First-principles data

formula & space group & system & theory & result \\
\hline
SiC & P6$_3$mc & F_i at the 90° C-core Shockley partial in the basal plane, 4H polytype, Burgers vector 1/3⟨1-100⟩, line along ⟨11-20⟩, glide plane (0001), core structure: glide set, with the single-period reconstruction, one defect per 12.3 Å of line & DFT-r2SCAN & distance from F to its nearest atom (in the bulk, charge -1) 1.86 Å; Löwdin charge of F (in the bulk, charge -1) -0.44 e \\
GaN & P63mc & interstitial F at the threading screw (c-type) dislocation, Burgers vector [0001], line along [0001], lowest core structure found, one defect per 10.4 Å of line & DFT-r2SCAN & distance from F to its nearest atom (in the bulk, charge -1) 1.97 Å; Löwdin charge of F (in the bulk, charge -1) -0.44 e \\
Co & P63/mmc & interstitial F at the basal ⟨a⟩ edge dislocation, Burgers vector 1/3⟨11-20⟩, line along ⟨1-100⟩, glide plane (0001), one defect per 8.7 Å of line & RPBE & distance from F to its nearest atom (in the bulk) 1.93 Å; Löwdin charge of F (in the bulk) -0.57 e; Hirshfeld moment of F (in the bulk) 0.11 μB \\